Computed values

Task: estimate the optB88-vdW result for AgNi<sub>2</sub>Al in F-43m (at 6 GPa).
Answer: DOS near E<sub>F</sub> (about ±0.2 eV) 0.548 states/eV per atom and mean carrier speed at the Fermi energy 5.901 10⁵ m/s